First-principles data

Crystal	Space group	System	Functional	Remark	EA [eV]
Zn₃HgBe₂S₆	C2	(1 0 0)-oriented surface, 5.6 Å thin film	HSE06	-	3.5
Cu2GeSSe2	Cmc21	(100) surface, 17.3 Å film	PBEsol	-	4.5
ZrRb₂Cl₂I₄	C2/m	(0 0 1)-oriented surface, 19.2 Å thin film	LDA	-	3.9
BiSb₃Se₄Te₂	-	two-dimensional structure	HSE06	-	4.7
AuCsTe	-	thin film exposing the (001) face, roughly 14 angstroms thick	PBEsol	-	2.4
CdCa₂I₆	P3̄1m	two-dimensional structure, 1 layer thick	r2SCAN+D3(BJ)	-	3.6
In₂TeSe	P6₃mc	two-dimensional structure, 1 layer thick	r2SCAN+D3(BJ)	doubtful	4.3
CdHg2Se3	Cc	(010) surface, 13.0 Å film	r2SCAN	-	4.8
α-cristobalite AlPO₄	-	(1 1 0)-oriented surface, 10.2 Å thin film	r2SCAN	-	2.5
SiS₂	-	point defect Ga_Si in a sheet, Ga doping level: 4.17%	HSE06	-	6.8
Al₃In₂P₂As₃	C2	(1 0 0)-oriented surface, 4.5 Å thin film	TM	-	4.6
Cu₂TlCsCl₄	I222	(1 0 0)-oriented surface, 18.4 Å thin film	LDA	-	3.0